transition state of the gas-phase ligand metathesis of MoO₂Cl₂ with GeH₄ yielding MoH(O)₂Cl and GeH₃Cl, along the singlet reaction coordinate / ωB97X-D3(BJ) / magnitude of the imaginary wavenumber: 281 cm-1 / internuclear distance R(Mo–Ge) of the additional bond between the two reactant fragments: 3.24 Å / Mayer bond order of the extra molybdenum–germanium bond connecting the two reactant fragments: 0.19 / Hirshfeld partial charge summed over the first reactant's atoms: -0.15 e
transition state of the gas-phase ligand exchange Hf(N(CH3)2)4 + SiH2Cl2 → Hf(N(CH3)2)3Cl + SiH2ClN(CH3)2, step 2 of the 2-step singlet mechanism / ωB97X-D3(BJ) / magnitude of the imaginary wavenumber: 85 cm-1 / Hirshfeld partial charge summed over the first reactant's atoms: 0.18 e